Calculated properties

DFT-r2SCAN gives LaIr2Al3 [Cmcm] a cell volume per atom of 18.5 Å3/atom.

r2SCAN+U gives BiMnTeO6 [P21/c] a cell volume per atom of 13.1 Å3/atom.

DFT-PBEsol predicts that Sn6Rh2Ge [Pmmn, No. 59] has a cell volume per atom of 22.9 Å3/atom.

r2SCAN+rVV10 gives Ta2Ag2Se5 [R-3m, No. 166] a cell volume per atom of 20.8 Å3/atom.

r2SCAN+rVV10 predicts that NiV3Sb5 [Cmc21, No. 36] has a cell volume per atom of 20.0 Å3/atom.

DFT-r2SCAN predicts that PbPtTi [F-43m, No. 216] has a cell volume per atom of 20.8 Å3/atom.

DFT-r2SCAN gives In2Ge [P21/m, No. 11] a cell volume per atom of 27.6 Å3/atom.

DFT-r2SCAN gives Mn2Si [F-43m] a cell volume per atom of 15.1 Å3/atom.

DFT-r2SCAN predicts that In3O4 [P21/c, No. 14] has a cell volume per atom of 14.8 Å3/atom.

r2SCAN+U predicts that V3TiO8 [P1, No. 1] has a cell volume per atom of 11.6 Å3/atom.

DFT-r2SCAN predicts that LaCuZrN2 [P4/mmm] has a cell volume per atom of 17.4 Å3/atom.

r2SCAN+rVV10 gives Mg5CBi2 [Pnma] a cell volume per atom of 21.2 Å3/atom.

DFT-r2SCAN predicts that Mn2Co3Al [Cmmm] has a cell volume per atom of 11.9 Å3/atom.

DFT-r2SCAN gives AlCuMn2 [C2/m, No. 12] a cell volume per atom of 13.6 Å3/atom.

DFT-r2SCAN predicts that SnIn2Ti [P2/m, No. 10] has a cell volume per atom of 22.6 Å3/atom.

r2SCAN+rVV10 predicts that TiNiTe4 [P-3m1, No. 164] has a cell volume per atom of 25.2 Å3/atom.

DFT-r2SCAN gives ScYF6 [R-3m, No. 166] a cell volume per atom of 12.0 Å3/atom.

DFT-r2SCAN gives TlV4LiC42S8 [P1, No. 1] a cell volume per atom of 12.7 Å3/atom.

DFT-r2SCAN gives Mn2NiLaN3 [Immm, No. 71] a cell volume per atom of 11.9 Å3/atom.

DFT-r2SCAN predicts that La2Ba3Sb4 [P21/c, No. 14] has a cell volume per atom of 38.1 Å3/atom.

r2SCAN+rVV10 gives SnAl2ZnO6 [P21, No. 4] a cell volume per atom of 10.2 Å3/atom.

r2SCAN+rVV10 gives Cr2SiOSe4 [P-1] a cell volume per atom of 20.6 Å3/atom.

DFT-r2SCAN predicts that Li7Fe4Co4As8 [Pmm2] has a cell volume per atom of 15.8 Å3/atom.

DFT-r2SCAN predicts that GaInZn3N4 [P1, No. 1] has a cell volume per atom of 13.1 Å3/atom.

r2SCAN+U predicts that Fe9Mg3O16 [P1, No. 1] has a cell volume per atom of 10.7 Å3/atom.

r2SCAN+rVV10 gives MoTaRhO7 [P63mc, No. 186] a cell volume per atom of 13.5 Å3/atom.

DFT-r2SCAN gives Au3LaC3 [P-3m1, No. 164] a cell volume per atom of 17.5 Å3/atom.

DFT-r2SCAN gives Rh3PtZn3Ge [R3m] a cell volume per atom of 13.5 Å3/atom.

DFT-r2SCAN predicts that WZr [R-3m, No. 166] has a cell volume per atom of 19.9 Å3/atom.

DFT-r2SCAN predicts that Au6Pd4Ni [C2/m, No. 12] has a cell volume per atom of 16.0 Å3/atom.

DFT-r2SCAN predicts that Lu3O4 [C2/m, No. 12] has a cell volume per atom of 13.9 Å3/atom.

r2SCAN+rVV10 gives Bi2Hg3P4 [C2/m, No. 12] a cell volume per atom of 25.1 Å3/atom.